Computed values

electron-impact ion-pair formation from gas-phase Si(CF3)4 yielding rearranged Si(CF3)3⁺ and the CF3⁻ anion by PBE0-D3(BJ)//ωB97X-D3(BJ) (remark: not checked against measurements) -> thermochemical reaction threshold ΔE(0 K) 8.52 eV
dissociative electron attachment to gas-phase GeOBr yielding Br⁻ and GeO by B2GP-PLYP-D3(BJ)//ωB97X-D3(BJ) (remark: not checked against measurements) -> thermochemical reaction threshold ΔE(0 K) -2.59 eV
gas-phase dissociative ionization e⁻ + BH(OEt) → BH + OEt⁺ (rearranged) + 2 e⁻ by PBE0-D3(BJ)//ωB97X-D3(BJ) (remark: not checked against measurements) -> thermochemical reaction threshold ΔE(0 K) 11.66 eV
gas-phase dissociative electron attachment e⁻ + Me2SO2 → CH3SO2⁻ + CH3, parent molecule: dimethyl sulfone by r2SCAN-D4//ωB97X-D3(BJ) (remark: not checked against measurements) -> thermochemical reaction threshold ΔE(0 K) 0.49 eV